DFT results

orthorhombic Ba$_2$Cu$_2$O$_5$ (space group Pna2$_1$, #33)
functional: Boltzmann equation in r2SCAN+U
share of the lattice thermal conductivity that is tunnelling between modes at 300 K by the Boltzmann equation in r2SCAN+U: 12.72 %
ratio of the best direction's lattice thermal conductivity to the worst's at 300 K by the Boltzmann equation in r2SCAN+U: 1.23
lattice thermal conductivity in its worst direction at 300 K by the Boltzmann equation in r2SCAN+U: 2.10 W/(m K)
mean width of the phonons, as a share of their frequency, at 300 K by the Boltzmann equation in r2SCAN+U: 2.20 %
mean lattice thermal conductivity in r2SCAN+U at 300 K: 2.32 W/(m K)

monoclinic NiVO$_4$ (space group C2/m, #12)
functional: Boltzmann equation in r2SCAN+U
share of the lattice thermal conductivity that is tunnelling between modes at 300 K by the Boltzmann equation in r2SCAN+U: 5.00 %
mean width of the phonons, as a share of their frequency, in r2SCAN+U at 300 K: 2.0 %

ZnMnTi2O6 (space group R3)
functional: Boltzmann equation in r2SCAN+U
share of the lattice thermal conductivity that is tunnelling between modes at 300 K by the Boltzmann equation in r2SCAN+U: 9.11 %
mean width of the phonons, as a share of their frequency, in r2SCAN+U at 300 K: 3.0 %

rhombohedral NiPdF$_6$ (space group R$\bar{3}$, #148)
functional: Boltzmann equation in r2SCAN+U
share of the lattice thermal conductivity that is tunnelling between modes at 300 K by the Boltzmann equation in r2SCAN+U: 2.33 %
mean width of the phonons, as a share of their frequency, in r2SCAN+U at 300 K: 1.9 %

FeVMoO7 (space group P-1)
functional: Boltzmann equation in r2SCAN+U
share of the lattice thermal conductivity that is tunnelling between modes at 300 K by the Boltzmann equation in r2SCAN+U: 35.80 %
mean width of the phonons, as a share of their frequency, at 300 K by the Boltzmann equation in r2SCAN+U: 5.53 %

BaHo2NiO5 (space group Immm)
functional: Boltzmann equation in r2SCAN+U
share of the lattice thermal conductivity that is tunnelling between modes at 300 K by the Boltzmann equation in r2SCAN+U: 12.80 %
mean width of the phonons, as a share of their frequency, at 300 K by the Boltzmann equation in r2SCAN+U: 4.47 %

monoclinic NbV$_3$O$_8$ (space group Cm, #8)
functional: Boltzmann equation in r2SCAN+U
share of the lattice thermal conductivity that is tunnelling between modes at 300 K by the Boltzmann equation in r2SCAN+U: 6.00 %
mean width of the phonons, as a share of their frequency, at 300 K by the Boltzmann equation in r2SCAN+U: 2.10 %

rhombohedral Mo$_2$O$_3$ (dimolybdenum trioxide) (space group R$\bar{3}$c, #167)
functional: Boltzmann equation in r2SCAN+U
share of the lattice thermal conductivity that is tunnelling between modes at 300 K by the Boltzmann equation in r2SCAN+U: 0.84 %
mean width of the phonons, as a share of their frequency, at 300 K by the Boltzmann equation in r2SCAN+U: 0.82 %

orthorhombic MgFeCrO$_4$ (space group Imma, #74)
functional: Boltzmann equation in r2SCAN+U
share of the lattice thermal conductivity that is tunnelling between modes at 300 K by the Boltzmann equation in r2SCAN+U: 1.33 %
mean width of the phonons, as a share of their frequency, at 300 K by the Boltzmann equation in r2SCAN+U: 0.90 %

monoclinic PdSeO$_4$ (palladium(II) selenate) (space group C2/c, #15)
functional: Boltzmann equation in r2SCAN+U
share of the lattice thermal conductivity that is tunnelling between modes at 300 K by the Boltzmann equation in r2SCAN+U: 6.09 %
ratio of the best direction's lattice thermal conductivity to the worst's at 300 K by the Boltzmann equation in r2SCAN+U: 3.97
lattice thermal conductivity in its worst direction at 300 K by the Boltzmann equation in r2SCAN+U: 1.96 W/(m K)
mean width of the phonons, as a share of their frequency, in r2SCAN+U at 300 K: 2.8 %
mean lattice thermal conductivity in r2SCAN+U at 300 K: 5.03 W/(m K)

triclinic CrVMoO$_7$ (space group P$\bar{1}$, #2)
functional: Boltzmann equation in r2SCAN+U
share of the lattice thermal conductivity that is tunnelling between modes at 300 K by the Boltzmann equation in r2SCAN+U: 19.08 %
mean width of the phonons, as a share of their frequency, at 300 K by the Boltzmann equation in r2SCAN+U: 2.94 %

wolframite-type manganese(II) molybdate
functional: Boltzmann equation in r2SCAN+U
share of the lattice thermal conductivity that is tunnelling between modes at 300 K by the Boltzmann equation in r2SCAN+U: 8.00 %
mean width of the phonons, as a share of their frequency, in r2SCAN+U at 300 K: 2.4 %

monoclinic ScMoO$_2$ (space group C2/c, #15)
functional: Boltzmann equation in r2SCAN+U
share of the lattice thermal conductivity that is tunnelling between modes at 300 K by the Boltzmann equation in r2SCAN+U: 1.00 %
mean width of the phonons, as a share of their frequency, at 300 K by the Boltzmann equation in r2SCAN+U: 1.00 %

trigonal Er$_2$Cu$_9$Ti$_{12}$O$_{36}$ (space group P$\bar{3}$, #147)
functional: Boltzmann equation in r2SCAN+U
share of the lattice thermal conductivity that is tunnelling between modes at 300 K by the Boltzmann equation in r2SCAN+U: 61.72 %
mean width of the phonons, as a share of their frequency, in r2SCAN+U at 300 K: 3.5 %

rosiaite-type manganese(II) antimonate
functional: Boltzmann equation in r2SCAN+U
share of the lattice thermal conductivity that is tunnelling between modes at 300 K by the Boltzmann equation in r2SCAN+U: 1.99 %
mean width of the phonons, as a share of their frequency, at 300 K by the Boltzmann equation in r2SCAN+U: 1.18 %

monoclinic GaMoO$_3$ (space group C2/c, #15)
functional: Boltzmann equation in r2SCAN+U
share of the lattice thermal conductivity that is tunnelling between modes at 300 K by the Boltzmann equation in r2SCAN+U: 2.62 %
mean width of the phonons, as a share of their frequency, in r2SCAN+U at 300 K: 1.1 %

triclinic Hf$_2$MoO$_6$ (space group P$\bar{1}$, #2)
functional: Boltzmann equation in r2SCAN+U
share of the lattice thermal conductivity that is tunnelling between modes at 300 K by the Boltzmann equation in r2SCAN+U: 1.69 %
mean width of the phonons, as a share of their frequency, at 300 K by the Boltzmann equation in r2SCAN+U: 1.27 %

BaBi3Fe3TiO12 (space group R3)
functional: Boltzmann equation in r2SCAN+U
share of the lattice thermal conductivity that is tunnelling between modes at 300 K by the Boltzmann equation in r2SCAN+U: 32.49 %
mean width of the phonons, as a share of their frequency, at 300 K by the Boltzmann equation in r2SCAN+U: 4.78 %

beta-NiUO$_4$
functional: Boltzmann equation in r2SCAN+U
share of the lattice thermal conductivity that is tunnelling between modes at 300 K by the Boltzmann equation in r2SCAN+U: 6.62 %
mean width of the phonons, as a share of their frequency, at 300 K by the Boltzmann equation in r2SCAN+U: 3.17 %

tetragonal NiAs$_2$O$_4$ (space group P4$_2$/mbc, #135)
functional: Boltzmann equation in r2SCAN+U
share of the lattice thermal conductivity that is tunnelling between modes at 300 K by the Boltzmann equation in r2SCAN+U: 5.00 %
mean width of the phonons, as a share of their frequency, at 300 K by the Boltzmann equation in r2SCAN+U: 1.50 %

Li5Cu2Fe5O12 (space group C2)
functional: Boltzmann equation in r2SCAN+U
share of the lattice thermal conductivity that is tunnelling between modes at 300 K by the Boltzmann equation in r2SCAN+U: 13.46 %
mean width of the phonons, as a share of their frequency, at 300 K by the Boltzmann equation in r2SCAN+U: 3.04 %

Sr3Fe2O5 (space group Immm)
functional: Boltzmann equation in r2SCAN+U
share of the lattice thermal conductivity that is tunnelling between modes at 300 K by the Boltzmann equation in r2SCAN+U: 8.93 %
mean width of the phonons, as a share of their frequency, in r2SCAN+U at 300 K: 3.0 %

orthorhombic BaNiF$_4$ (barium nickel tetrafluoride) (space group Cmc2$_1$, #36)
functional: Boltzmann equation in r2SCAN+U
share of the lattice thermal conductivity that is tunnelling between modes at 300 K by the Boltzmann equation in r2SCAN+U: 24.26 %
mean width of the phonons, as a share of their frequency, at 300 K by the Boltzmann equation in r2SCAN+U: 6.84 %

monoclinic LiNi$_3$AlO$_5$ (space group C2/m, #12)
functional: Boltzmann equation in r2SCAN+U
share of the lattice thermal conductivity that is tunnelling between modes at 300 K by the Boltzmann equation in r2SCAN+U: 7.00 %
mean width of the phonons, as a share of their frequency, at 300 K by the Boltzmann equation in r2SCAN+U: 1.90 %

triclinic La$_4$MgMo$_2$O$_{12}$ (space group P$\bar{1}$, #2)
functional: Boltzmann equation in r2SCAN+U
share of the lattice thermal conductivity that is tunnelling between modes at 300 K by the Boltzmann equation in r2SCAN+U: 18.16 %
mean width of the phonons, as a share of their frequency, at 300 K by the Boltzmann equation in r2SCAN+U: 4.00 %

triclinic SrCo$_2$(AsO$_4$)$_2$ (space group P$\bar{1}$, #2)
functional: Boltzmann equation in r2SCAN+U
share of the lattice thermal conductivity that is tunnelling between modes at 300 K by the Boltzmann equation in r2SCAN+U: 33.11 %
mean width of the phonons, as a share of their frequency, at 300 K by the Boltzmann equation in r2SCAN+U: 4.72 %

ZnNi3B4O10 (space group P1)
functional: Boltzmann equation in r2SCAN+U
share of the lattice thermal conductivity that is tunnelling between modes at 300 K by the Boltzmann equation in r2SCAN+U: 8.00 %
mean width of the phonons, as a share of their frequency, at 300 K by the Boltzmann equation in r2SCAN+U: 2.10 %

CuMnO2 (space group C2/m)
functional: Boltzmann equation in r2SCAN+U
share of the lattice thermal conductivity that is tunnelling between modes at 300 K by the Boltzmann equation in r2SCAN+U: 1.00 %
mean width of the phonons, as a share of their frequency, in r2SCAN+U at 300 K: 1.9 %

trigonal NiAs$_2$O$_6$ (space group P$\bar{3}$1m, #162)
functional: Boltzmann equation in r2SCAN+U
share of the lattice thermal conductivity that is tunnelling between modes at 300 K by the Boltzmann equation in r2SCAN+U: 1.06 %
mean width of the phonons, as a share of their frequency, at 300 K by the Boltzmann equation in r2SCAN+U: 0.83 %

orthorhombic Tl$_2$TiO$_3$ (space group Pnma, #62)
functional: Boltzmann equation in r2SCAN+U
share of the lattice thermal conductivity that is tunnelling between modes at 300 K by the Boltzmann equation in r2SCAN+U: 24.25 %
ratio of the best direction's lattice thermal conductivity to the worst's at 300 K by the Boltzmann equation in r2SCAN+U: 1.89
lattice thermal conductivity in its worst direction at 300 K by the Boltzmann equation in r2SCAN+U: 0.81 W/(m K)
mean width of the phonons, as a share of their frequency, at 300 K by the Boltzmann equation in r2SCAN+U: 6.11 %
mean lattice thermal conductivity at 300 K by the Boltzmann equation in r2SCAN+U: 1.06 W/(m K)

monoclinic Ag$_2$CuMnO$_4$ (space group P2/m, #10)
functional: Boltzmann equation in r2SCAN+U
share of the lattice thermal conductivity that is tunnelling between modes at 300 K by the Boltzmann equation in r2SCAN+U: 2.00 %
mean width of the phonons, as a share of their frequency, in r2SCAN+U at 300 K: 1.4 %

orthorhombic GaSbO$_4$ (gallium antimonate) (space group Cmmm, #65)
functional: Boltzmann equation in r2SCAN+U
share of the lattice thermal conductivity that is tunnelling between modes at 300 K by the Boltzmann equation in r2SCAN+U: 0.69 %
ratio of the best direction's lattice thermal conductivity to the worst's at 300 K by the Boltzmann equation in r2SCAN+U: 2.34
lattice thermal conductivity in its worst direction at 300 K by the Boltzmann equation in r2SCAN+U: 18.95 W/(m K)
mean width of the phonons, as a share of their frequency, at 300 K by the Boltzmann equation in r2SCAN+U: 0.93 %
mean lattice thermal conductivity at 300 K by the Boltzmann equation in r2SCAN+U: 33.29 W/(m K)
mean lattice thermal conductivity in r2SCAN+U at 300 K in grains of 20 nm: 10.32 W/(m K)